DFT results

We ran harmonic transition-state theory on optB88-vdW//rev-vdW-DF2 on Cl atom transfer from adsorbed SiCl2CH2CHCH2 to the Si-terminated CoSi2(111) surface, leaving SiClCH2CHCH2* (remark: the same calculation in rev-vdW-DF2 missed its lab check on barriers) and found that its lg(k$_{fwd}$/s⁻¹) at 200 °C is 8.7, its lg(k$_{fwd}$/s⁻¹) at 300 °C is 9.5, its lg(k$_{fwd}$/s⁻¹) at 400 °C is 10.0 and its log10 of the reverse rate constant in s⁻¹ at 300 °C, per site at unit coverages is 11.0.

We ran r2SCAN + Boltzmann transport with a constant mean free path on hexagonal PdLi$_{2}$ in P6/mmm (r2SCAN structure) (remark: not checked against measurements; the lattice has imaginary phonons at 295 K in one or more functionals) and found that its three-axis average of the transverse orbital MR at a field-mean free path product of 100 T nm is 0.35 %, its three-axis average of the transverse orbital MR at a field-mean free path product of 1000 T nm is 17 %, its longitudinal orbital magnetoresistance Δρ/ρ at Bℓ = 100 T nm, averaged over three axes is 0.15 % and its longitudinal orbital magnetoresistance Δρ/ρ at Bℓ = 1000 T nm, averaged over three axes is 6.8 %.

We ran r²SCAN on a hydrogen–silicon defect pair ($\mathrm{H_{i}}$–$\mathrm{Si_{C}}$) in diamond (carbon) (charge +1, C1 symmetry, local vibrational mode: the 2nd highest of 2) and found that its fraction of the mode's kinetic energy localized on the defect's H atom is 0.61, its mode KE fraction on one C (1.12 Å from defect H) is 0.17, its mode KE fraction on one C (1.14 Å from defect H) is 0.17 and its displacement angle θ relative to ⟨110⟩ (defect H) is 12 °.

We ran PBE0-D3(BJ) on the gas-phase reaction Zr(NMe2)2 → Zr(NMe2) + NMe2 (remark: a ground state's spin is unsure) and found that its Zr-N bond length to the leaving ligand in the reactant is 2.000 Å, its sum of Wiberg-Mayer bond orders to the leaving ligand is 1.11, its reciprocal of the compliance constant of the bond that breaks is 312 N/m, its sum of Bader atomic charges over the leaving ligand in the reactant is -0.60 e and its bond snapping energy (electronic, unrelaxed fragments) is 390 kJ mol⁻¹.